{"compound": "aqueous [MoO(C6H5O7)(H2O)2]", "system": "distorted octahedral, doublet, ligand bound by 1 alcohol O and 2 carboxyl O, protonated at carboxyl O; ligand, in any protonation state: citrate", "method": "ωB97M-V/SMD//B3LYP-D4 with no outer waters", "Wiberg bond order from Mo to the ligand's alcohol O": 0.83, "lowest Wiberg bond order from Mo to the ligand's carboxyl O": 0.30, "highest Wiberg bond order from Mo to the ligand's carboxyl O": 0.56, "Wiberg bond order from Mo to oxo": 1.94, "lowest Wiberg bond order from Mo to water": 0.31, "highest Wiberg bond order from Mo to water": 0.33}